{"compound": "reactant complex of the gas-phase insertion Pt(MeCp)(CH3)3 + SiH2 → Pt(SiH2CH3)(MeCp)(CH3)2", "system": "singlet spin state", "method": "ωB97X-D3(BJ)", "r(Pt–C) of the scissile bond [Å]": 2.07, "Pt–C Mayer BO (bond cleaved in the reaction)": 0.95, "Pt–Si distance (bond formed in the reaction) [Å]": 2.93, "MBO(Pt–Si) for the bond formed during the reaction": 0.27, "Si–C distance (bond formed in the reaction) [Å]": 2.97, "MBO(Si–C) for the bond formed during the reaction": 0.06}
{"compound": "intermediate of the gas-phase ligand exchange Pt(MeCp)(CH3)3 + AlH3 → PtH(CH3)3 + AlH2(MeCp)", "system": "total spin 0, having both the existing and the new bonds", "method": "ωB97X-D3(BJ)", "r(Pt–C) of the scissile bond [Å]": 2.54, "Pt–C Mayer BO (bond cleaved in the reaction)": 0.31, "r(Al–H) of the scissile bond [Å]": 1.81, "Al–H Mayer BO (bond cleaved in the reaction)": 0.48, "Pt–H distance (bond formed in the reaction) [Å]": 1.74, "MBO(Pt–H) for the bond formed during the reaction": 0.42}
{"compound": "reactant complex of the gas-phase ligand exchange Pt(MeCp)(CH3)3 + AlI3 → Pt(MeCp)(CH3)2I + Al(CH3)I2", "system": "singlet spin state", "method": "ωB97X-D3(BJ)", "r(Pt–C) of the scissile bond [Å]": 2.04, "Pt–C Mayer BO (bond cleaved in the reaction)": 1.01, "r(Al–I) of the scissile bond [Å]": 2.53, "Al–I Mayer BO (bond cleaved in the reaction)": 0.93, "Pt–I distance (bond formed in the reaction) [Å]": 2.77, "MBO(Pt–I) for the bond formed during the reaction": 0.38}
{"compound": "the transition state of the gas-phase protolysis Pt(CH2CHCH2)2 + HCl → Pt(CH2CHCH2)Cl + CH3CHCH2", "system": "singlet path", "method": "ωB97X-D3(BJ)", "length of the breaking Pt–C bond [Å]": 2.12, "MBO of the breaking Pt–C bond": 1.41, "length of the breaking H–Cl bond [Å]": 1.82, "MBO of the breaking H–Cl bond": 0.37, "distance between the Pt and Cl atoms of the bond being made [Å]": 3.18, "Pt–Cl Mayer bond order (forming bond)": 0.16}
{"compound": "product complex of the gas-phase ligand exchange Pt(MeCp)(CH3)3 + AlCl3 → Pt(MeCp)(CH3)2Cl + Al(CH3)Cl2", "system": "singlet spin state", "method": "ωB97X-D3(BJ)", "r(Pt–C) of the scissile bond [Å]": 5.40, "Pt–C Mayer BO (bond cleaved in the reaction)": 0.00, "r(Al–Cl) of the scissile bond [Å]": 2.29, "Al–Cl Mayer BO (bond cleaved in the reaction)": 0.67, "Pt–Cl distance (bond formed in the reaction) [Å]": 2.38, "MBO(Pt–Cl) for the bond formed during the reaction": 0.50}
{"compound": "gas-phase insertion Pt(MeCp)(CH3)3 + SiH2 → Pt(SiH2CH3)(MeCp)(CH3)2", "method": "ωB97X-D3(BJ)", "distance between the Pt and C atoms of the reacting bond in the first reactant [Å]": 2.05, "Mayer bond index for the Pt-C bond that reacts in the first reactant": 0.95, "Pt partial charge in the first reactant (Hirshfeld scheme) [e]": 0.49}
{"compound": "transition state of the gas-phase insertion Pt(CH3)2(cod) + SiCl2 → Pt(SiCl2CH3)(CH3)(cod)", "system": "singlet path; cod: 1,5-cyclooctadiene", "method": "ωB97X-D3(BJ)", "length of the breaking Pt–C bond [Å]": 2.30, "MBO of the breaking Pt–C bond": 0.63, "distance between the Pt and Si atoms of the bond being made [Å]": 2.27, "Pt–Si Mayer bond order (forming bond)": 0.82, "distance between the Si and C atoms of the bond being made [Å]": 2.49, "Si–C Mayer bond order (forming bond)": 0.42}
{"compound": "gas-phase silylation reaction Pt(CH2CHCH2)2 + SiH4 → Pt(CH2CHCH2)(SiH3) + CH3CHCH2", "method": "ωB97X-D3(BJ)", "distance between the Pt and C atoms of the reacting bond in the first reactant [Å]": 2.11, "Mayer bond index for the Pt-C bond that reacts in the first reactant": 1.77, "Pt partial charge in the first reactant (Hirshfeld scheme) [e]": 0.27, "H–Si bond length (reacting bond, second reactant) [Å]": 1.48, "H-Si Mayer BO (reacting bond, reactant 2)": 0.96}
{"compound": "product complex of the gas-phase ligand exchange Pt(MeCp)(CH3)3 + AlH3 → PtH(MeCp)(CH3)2 + AlH2(CH3)", "system": "singlet spin state", "method": "ωB97X-D3(BJ)", "r(Pt–C) of the scissile bond [Å]": 3.78, "Pt–C Mayer BO (bond cleaved in the reaction)": 0.00, "r(Al–H) of the scissile bond [Å]": 2.04, "Al–H Mayer BO (bond cleaved in the reaction)": 0.18, "Pt–H distance (bond formed in the reaction) [Å]": 1.56, "MBO(Pt–H) for the bond formed during the reaction": 0.70}
{"compound": "transition state of the gas-phase protolysis Pt(MeCp)(CH3)3 + HI → Pt(MeCp)(CH3)2I + CH4", "system": "step 1 of the 2-step singlet mechanism", "method": "ωB97X-D3(BJ)", "r(Pt–C) of the scissile bond [Å]": 2.23, "Pt–C Mayer BO (bond cleaved in the reaction)": 0.63, "r(H–I) of the scissile bond [Å]": 2.15, "H–I Mayer BO (bond cleaved in the reaction)": 0.46, "Pt–I distance (bond formed in the reaction) [Å]": 3.69, "MBO(Pt–I) for the bond formed during the reaction": 0.08}
{"compound": "reactant complex of the gas-phase ligand exchange Pt(MeCp)(CH3)3 + BCl3 → Pt(MeCp)(CH3)2Cl + BCl2CH3", "system": "singlet spin state", "method": "ωB97X-D3(BJ)", "r(Pt–C) of the scissile bond [Å]": 2.03, "Pt–C Mayer BO (bond cleaved in the reaction)": 0.97, "r(B–Cl) of the scissile bond [Å]": 1.93, "B–Cl Mayer BO (bond cleaved in the reaction)": 0.92, "Pt–Cl distance (bond formed in the reaction) [Å]": 2.51, "MBO(Pt–Cl) for the bond formed during the reaction": 0.33}
{"compound": "gaseous PtMe3⁺", "system": "singlet, cation of: trimethylplatinum", "method": "ωB97X-D3(BJ)", "r(Pt-C) (center to ligand) [Å]": 1.988, "C–Pt–C interatomic angle [°]": 99}
{"compound": "gas-phase ligand exchange Pt(MeCp)(CH3)3 + AlI3 → Pt(MeCp)(CH3)2I + Al(CH3)I2", "method": "ωB97X-D3(BJ)", "distance between the Pt and C atoms of the reacting bond in the first reactant [Å]": 2.05, "Mayer bond index for the Pt-C bond that reacts in the first reactant": 0.95, "Pt partial charge in the first reactant (Hirshfeld scheme) [e]": 0.49, "Al–I bond length (reacting bond, second reactant) [Å]": 2.43, "Al-I Mayer BO (reacting bond, reactant 2)": 1.29, "q_Hirshfeld(Al) in reactant 2 [e]": 0.35}
{"compound": "product complex of the gas-phase protolysis Pt(MeCp)(CH3)3 + N2H4 → Pt(NH2NH)(CH3)3 + MeCpH", "system": "singlet; MeCpH: 1-methylcyclopentadiene", "method": "ωB97X-D3(BJ)", "r(Pt–C) of the scissile bond [Å]": 2.44, "Pt–C Mayer BO (bond cleaved in the reaction)": 0.54, "r(H–N) of the scissile bond [Å]": 2.61, "H–N Mayer BO (bond cleaved in the reaction)": 0.00, "Pt–N distance (bond formed in the reaction) [Å]": 2.10, "MBO(Pt–N) for the bond formed during the reaction": 1.00}
{"compound": "intermediate of the gas-phase ligand exchange Pt(CH3)3Cp + AlH3 → PtH(CH3)2Cp + AlH2(CH3)", "system": "total spin 0, having both the existing and the new bonds", "method": "ωB97X-D3(BJ)", "r(Pt–C) of the scissile bond [Å]": 2.30, "Pt–C Mayer BO (bond cleaved in the reaction)": 0.41, "r(Al–H) of the scissile bond [Å]": 1.80, "Al–H Mayer BO (bond cleaved in the reaction)": 0.36, "Pt–H distance (bond formed in the reaction) [Å]": 1.68, "MBO(Pt–H) for the bond formed during the reaction": 0.50}
{"compound": "the gas-phase protolysis Pt(CH2CHCH2)2 + N2H4 → Pt(CH2CHCH2)(NH2NH) + CH3CHCH2", "method": "ωB97X-D3(BJ)", "distance between the Pt and C atoms of the reacting bond in the first reactant [Å]": 2.11, "Mayer bond index for the Pt-C bond that reacts in the first reactant": 1.77, "Pt partial charge in the first reactant (Hirshfeld scheme) [e]": 0.27, "H–N bond length (reacting bond, second reactant) [Å]": 1.02, "H-N Mayer BO (reacting bond, reactant 2)": 0.99}
{"compound": "TS of the ligand exchange Pt(CH2CHCH2)2(g) + Al(CH3)3(g) → Pt(CH2CHCH2)(CH3)(g) + Al(CH2CHCH2)(CH3)2(g)", "system": "singlet-state reaction", "method": "ωB97X-D3(BJ)", "length of the breaking Pt–C bond [Å]": 2.13, "MBO of the breaking Pt–C bond": 1.28, "length of the breaking Al–C bond [Å]": 2.22, "MBO of the breaking Al–C bond": 0.58, "distance between the Pt and C atoms of the bond being made [Å]": 2.25, "Pt–C Mayer bond order (forming bond)": 0.51}
{"compound": "gas-phase silylation Pt(CH3)3Cp + SiH4 → Pt(SiH3)(CH3)3 + CpH", "method": "ωB97X-D3(BJ)", "distance between the Pt and C atoms of the reacting bond in the first reactant [Å]": 2.32, "Mayer bond index for the Pt-C bond that reacts in the first reactant": 1.37, "Pt partial charge in the first reactant (Hirshfeld scheme) [e]": 0.49, "H–Si bond length (reacting bond, second reactant) [Å]": 1.48, "H-Si Mayer BO (reacting bond, reactant 2)": 0.96}
{"compound": "intermediate in the gas-phase exchange of ligands between Pt(CH2CHCH2)2 and AlCl3 to give Pt(CH2CHCH2)Cl and Al(CH2CHCH2)Cl2", "system": "total spin 0, having both the existing and the new bonds", "method": "ωB97X-D3(BJ)", "r(Pt–C) of the scissile bond [Å]": 2.20, "Pt–C Mayer BO (bond cleaved in the reaction)": 0.95, "r(Al–Cl) of the scissile bond [Å]": 2.25, "Al–Cl Mayer BO (bond cleaved in the reaction)": 0.76, "Pt–Cl distance (bond formed in the reaction) [Å]": 2.41, "MBO(Pt–Cl) for the bond formed during the reaction": 0.41}
{"compound": "transition state of the gas-phase protolysis Pt(CH3)3Cp + HCOOH → Pt(HCOO)(CH3)2Cp + CH4", "system": "singlet-state reaction", "method": "ωB97X-D3(BJ)", "length of the breaking Pt–C bond [Å]": 2.29, "MBO of the breaking Pt–C bond": 0.48, "length of the breaking H–O bond [Å]": 1.25, "MBO of the breaking H–O bond": 0.44, "distance between the Pt and O atoms of the bond being made [Å]": 2.19, "Pt–O Mayer bond order (forming bond)": 0.34}
{"compound": "intermediate of the gas-phase ligand exchange Pt(MeCp)(CH3)3 + AlH3 → PtH(MeCp)(CH3)2 + AlH2(CH3)", "system": "total spin 0, having both the existing and the new bonds", "method": "ωB97X-D3(BJ)", "r(Pt–C) of the scissile bond [Å]": 2.21, "Pt–C Mayer BO (bond cleaved in the reaction)": 0.53, "r(Al–H) of the scissile bond [Å]": 1.75, "Al–H Mayer BO (bond cleaved in the reaction)": 0.43, "Pt–H distance (bond formed in the reaction) [Å]": 1.73, "MBO(Pt–H) for the bond formed during the reaction": 0.45}